At the r2SCAN+rVV10 level, Cs2Tl12O7 in P-3 shows a number of electrons in occupied 2p states per O atom of 4.9 and a VBM-referenced center of mass of the occupied O 2p partial DOS of -2.12 eV.

According to r2SCAN, La2AgZn3Sn4 in P-4m2 has a number of electrons in occupied 3d states per Zn atom of 9.9, a DOS-weighted average of E − EF over occupied Zn 3d states of -8.17 eV, a number of electrons in occupied 5s states per Sn atom of 1.5, a DOS-weighted average of E − EF over occupied Sn 5s states of -7.91 eV, a number of electrons in occupied 5p states per Sn atom of 3.3 and a DOS-weighted average of E − EF over occupied Sn 5p states of -3.20 eV.

According to r2SCAN+U+rVV10, CsCuCo2Cl6 in C2/c has a number of electrons in occupied 3p states per Cl atom of 5.6 and a VBM-referenced center of mass of the occupied Cl 3p partial DOS of -3.92 eV.

At the r2SCAN+U level, FeTe3O7Br in P21/c shows a number of electrons in occupied 3d states per Fe atom of 5.7, a VBM-referenced center of mass of the occupied Fe 3d partial DOS of -6.17 eV, a number of electrons in occupied 5s states per Te atom of 1.4, a VBM-referenced center of mass of the occupied Te 5s partial DOS of -8.62 eV, a number of electrons in occupied 5p states per Te atom of 1.9 and a VBM-referenced center of mass of the occupied Te 5p partial DOS of -4.75 eV.

According to r2SCAN, Cr3AsN in I4/mcm has a number of electrons in occupied 2p states per N atom of 4.2 and a DOS-weighted average of E − EF over occupied N 2p states of -5.92 eV.

At the r2SCAN level, La2Mg12In7 in P-3 shows a number of electrons in occupied 5d states per La atom of 2.3, a DOS-weighted average of E − EF over occupied La 5d states of -1.83 eV, a number of electrons in occupied 4f states per La atom of 0.1, a DOS-weighted average of E − EF over occupied La 4f states of -0.97 eV, a number of electrons in occupied 5s states per In atom of 1.5 and a DOS-weighted average of E − EF over occupied In 5s states of -5.77 eV.

At the r2SCAN level, CaRhGe2 in Cmcm shows a number of electrons in occupied 4d states per Rh atom of 8.5, a DOS-weighted average of E − EF over occupied Rh 4d states of -2.82 eV, a number of electrons in occupied 4s states per Ge atom of 1.5, a DOS-weighted average of E − EF over occupied Ge 4s states of -8.69 eV, a number of electrons in occupied 4p states per Ge atom of 2.9 and a DOS-weighted average of E − EF over occupied Ge 4p states of -3.18 eV.

According to r2SCAN+rVV10, TlEu2S3 in P-3m1 has a number of electrons in occupied 3p states per S atom of 4.6 and a DOS-weighted average of E − EF over occupied S 3p states of -2.38 eV.

At the r2SCAN level, SrMgPd2Si2 in P-3m1 shows a number of electrons in occupied 4d states per Pd atom of 9.4, a DOS-weighted average of E − EF over occupied Pd 4d states of -3.88 eV, a number of electrons in occupied 3p states per Si atom of 3.4 and a DOS-weighted average of E − EF over occupied Si 3p states of -2.96 eV.

At the r2SCAN level, TiPt in P21/m shows a number of electrons in occupied 3d states per Ti atom of 2.9, a DOS-weighted average of E − EF over occupied Ti 3d states of -2.24 eV, a number of electrons in occupied 5d states per Pt atom of 8.9 and a DOS-weighted average of E − EF over occupied Pt 5d states of -4.17 eV.

According to r2SCAN+U, CsKMoF6 in P-31c has a number of electrons in occupied 2p states per F atom of 5.6 and a VBM-referenced center of mass of the occupied F 2p partial DOS of -4.04 eV.

According to r2SCAN+rVV10, InSnTe2 in R-3m has a number of electrons in occupied 5s states per Te atom of 1.7, a DOS-weighted average of E − EF over occupied Te 5s states of -11.52 eV, a number of electrons in occupied 5p states per Te atom of 4.3 and a DOS-weighted average of E − EF over occupied Te 5p states of -3.10 eV.

At the r2SCAN level, La3Pd4Zn2 in C2/m shows a number of electrons in occupied 3d states per Zn atom of 10 and a DOS-weighted average of E − EF over occupied Zn 3d states of -7.36 eV.

According to r2SCAN+rVV10, Sr2AgAuBi2 in P3m1 has a number of electrons in occupied 6p states per Bi atom of 4.5 and a DOS-weighted average of E − EF over occupied Bi 6p states of -2.71 eV.

According to r2SCAN, BaAgScS3 in P2_1/m has a number of electrons in occupied 4d states per Ag atom of 9.8, a VBM-referenced center of mass of the occupied Ag 4d partial DOS of -4.03 eV, a number of electrons in occupied 5p states per Ba atom of 6.0, a VBM-referenced center of mass of the occupied Ba 5p partial DOS of -12.87 eV, a number of electrons in occupied 3d states per Sc atom of 1.6 and a number of electrons in occupied 3p states per S atom of 5.0.

At the r2SCAN+rVV10 level, clinometaborite (HBO2) shows a number of electrons in occupied 1s states per H atom of 0.4, a VBM-referenced center of mass of the occupied H 1s partial DOS of -6.61 eV, a number of electrons in occupied 2p states per B atom of 1.1, a VBM-referenced center of mass of the occupied B 2p partial DOS of -4.64 eV, a number of electrons in occupied 2p states per O atom of 4.9 and a VBM-referenced center of mass of the occupied O 2p partial DOS of -2.99 eV.